DFT results

crystal, symmetry, theory, result
Rb2Na2P2Se6, C2/m, r2SCAN+rVV10, distance between the nearest phosphorus and selenium atoms 2.19 Å; distance between the nearest sodium and selenium atoms 2.99 Å; distance between the nearest rubidium and selenium atoms 3.41 Å
YSc2Ni, Immm, r2SCAN meta-GGA, distance between the nearest scandium and nickel atoms 2.65 Å; distance between the nearest yttrium and nickel atoms 3.03 Å
Cu5Au6Ga, P2/m, r2SCAN meta-GGA, distance between the nearest copper and gold atoms 2.67 Å; distance between the nearest gold and gallium atoms 2.69 Å
BaSrPd, F-43m, r2SCAN meta-GGA, distance between the nearest barium and palladium atoms 3.31 Å; distance between the nearest strontium and palladium atoms 3.31 Å